Calculated properties

monoclinic Mg2Zn3CdO6 [Cm], -3% [010] uniaxial strain by SevenNet-0+D3(BJ) (machine-learned potential) -> strain-induced change in total energy 3.797 meV per atom, uniaxial stress (tension positive) -3.211 GPa
MgPbS2 [Pmmn], +2% uniaxial strain along [100], other dimensions held by GGA-PBEsol -> strain-induced change in total energy 2.989 meV per atom, uniaxial stress (tension positive) 2.238 GPa
trigonal WMoSSe3 [P3m1], under biaxial strain of -1% in the (0001) plane by CHGNet 0.3.0+D3(BJ) (machine-learned potential) -> strain-induced change in total energy 2.447 meV per atom, average of the two in-plane principal stresses (tension taken as positive) -1.946 GPa
GeSi3C4 [P3m1], -1% biaxial strain in the (0001) plane by GGA-PBEsol -> strain-induced change in total energy 4.074 meV per atom, average of the two in-plane principal stresses (tension taken as positive) -5.948 GPa
rhombohedral Ba2NdSbO6 [R-3], -3.6% [0001] uniaxial strain by GGA-PBEsol (remark: doubtful: the cell may not be fully relaxed) -> strain-induced change in total energy 9.866 meV per atom, uniaxial stress (tension positive) -5.557 GPa
rhombohedral aluminium fluoride, under biaxial strain of +1% in the (0001) plane by GGA-PBEsol -> strain-induced change in total energy 0.359 meV per atom
ordered W0.5Mo0.5S2, sheet, uniaxially strained by -1.5% along a shortest lattice vector by Stillinger-Weber (force field) -> strain-induced change in total energy 2.222 meV per atom, 2D uniaxial stress σ (positive in tension) -1.698 N/m
monoclinic antimony sulfide [C2/m], under biaxial strain of -1.5% in the (001) plane by r²SCAN+D3(BJ) -> strain-induced change in total energy 2.361 meV per atom, average of the two in-plane principal stresses (tension taken as positive) -0.988 GPa
trigonal Sn2GeSeTe2 [P-3m1], under biaxial strain of -1% in the (10-10) plane by DFT-LDA -> strain-induced change in total energy 1.707 meV per atom, average of the two in-plane principal stresses (tension taken as positive) -1.004 GPa
hexagonal KSrCO3F [P-6m2], +1.5% [0001] uniaxial strain by CHGNet 0.3.0 (machine-learned potential) -> strain-induced change in total energy 0.846 meV per atom, uniaxial stress (tension positive) 1.080 GPa
Au3Ag3Sn2 [Amm2], -1.2% biaxial strain in the (001) plane by MACE-MPA-0 (machine-learned potential) -> strain-induced change in total energy 1.021 meV per atom, average of the two in-plane principal stresses (tension taken as positive) -0.684 GPa
trigonal CdHgSeTe [P3m1], -0.5% [0001] uniaxial strain by Stillinger-Weber (force field) -> strain-induced change in total energy 0.149 meV per atom, uniaxial stress (tension positive) -0.314 GPa
rhombohedral CoAg [R-3m], +2.25% [0001] uniaxial strain by MACE-MPA-0 (machine-learned potential) -> strain-induced change in total energy 3.619 meV per atom, uniaxial stress (tension positive) 3.477 GPa
tetragonal Li4PbSe2I2 [P4/mmm], +1.2% [100] uniaxial strain by GGA-PBE -> strain-induced change in total energy 0.366 meV per atom, uniaxial stress (tension positive) 0.374 GPa
rhombohedral In4GaP3Sb2 [R3m], under biaxial strain of -4.5% in the (11-20) plane, other dimensions fixed by WC -> strain-induced change in total energy 50.79 meV per atom, average of the two in-plane principal stresses (tension taken as positive) -6.964 GPa
trigonal ordered In0.5Ga0.5Sb [P3m1], under biaxial strain of -3% in the (0001) plane by r²SCAN+rVV10 -> strain-induced change in total energy 20.19 meV per atom, average of the two in-plane principal stresses (tension taken as positive) -3.559 GPa
rhombohedral GaScO3 [R3c], +0.8% [11-20] uniaxial strain by GGA-PBE -> strain-induced change in total energy 0.417 meV per atom, uniaxial stress (tension positive) 1.669 GPa
orthorhombic Ni5Al3 [Cmmm], under biaxial strain of -3% in the (001) plane, other dimensions fixed by GGA-PBEsol (remark: doubtful) -> strain-induced change in total energy 29.54 meV per atom
anatase-type stannic oxide, -2% [110] uniaxial strain by GGA-PBE -> strain-induced change in total energy 1.720 meV per atom, uniaxial stress (tension positive) -1.861 GPa
monoclinic ordered Mg0.5Zn0.5O [C2/m], under biaxial strain of +3% in the (001) plane by rigid-ion Morse (force field) -> strain-induced change in total energy 16.42 meV per atom, average of the two in-plane principal stresses (tension taken as positive) 8.811 GPa
HfTiO4 [C2], +2% biaxial strain in the (001) plane, other dimensions held by PET-OMat-S (machine-learned potential) -> strain-induced change in total energy 10.58 meV per atom, average of the two in-plane principal stresses (tension taken as positive) 6.097 GPa
alpha-silicon nitride, under biaxial strain of -2.25% in the (0001) plane by GGA-PBEsol (remark: doubtful) -> strain-induced change in total energy 16.24 meV per atom
ZrTi3O8 [Cm], -3% biaxial strain in the (100) plane, other dimensions held by GFN1-xTB (tight binding) -> strain-induced change in total energy 20.71 meV per atom, average of the two in-plane principal stresses (tension taken as positive) -10.43 GPa
K2NaAlF6 [Fm-3m], +2% biaxial strain in the (110) plane by GGA-PBEsol -> strain-induced change in total energy 2.324 meV per atom, average of the two in-plane principal stresses (tension taken as positive) 1.761 GPa
rhombohedral ordered Ge0.125Si0.875 [R3], under biaxial strain of +2.4% in the (0001) plane, other dimensions fixed by GGA-PBEsol (remark: doubtful) -> strain-induced change in total energy 13.35 meV per atom
Ge2PBr, sheet, in-plane strain: +2%, biaxial by MACE-MPA-0 (machine-learned potential) -> strain-induced change in total energy 3.639 meV per atom, mean in-plane 2D stress (positive = tensile) 1.248 N/m
rhombohedral CdHgSTe [R3m], [1-100], [0001] shear strain component = +2.25% by Stillinger-Weber (force field) -> strain-induced change in total energy 0.901 meV per atom, shearing stress 0.439 GPa
tetragonal Pt2Bi [P4/nmm], under biaxial strain of +0.5% in the (100) plane by PET-OMAD-S (machine-learned potential) -> strain-induced change in total energy 0.077 meV per atom, average of the two in-plane principal stresses (tension taken as positive) 0.055 GPa
orthorhombic Ti2HfCN2 [Imm2], +0.5% [100] uniaxial strain by PET-MAD-S 1.6 (machine-learned potential) -> strain-induced change in total energy 0.281 meV per atom, uniaxial stress (tension positive) 1.784 GPa
orthorhombic Cu3CoNi2P3 [Amm2], under biaxial strain of -1.5% in the (010) plane by PBE+rVV10L (remark: doubtful: it includes the strain energy of another functional's geometry) -> strain-induced change in total energy 2.105 meV per atom
tetragonal Sr2BiAsO6 [I4/m], under biaxial strain of -4.5% in the (001) plane by GGA-PBE -> strain-induced change in total energy 44.17 meV per atom, average of the two in-plane principal stresses (tension taken as positive) -11.59 GPa
orthorhombic NbW2Mo2 [Fmmm], under biaxial strain of +1% in the (100) plane by PET-MAD-S 1.6 (machine-learned potential) -> strain-induced change in total energy 3.358 meV per atom, average of the two in-plane principal stresses (tension taken as positive) 3.307 GPa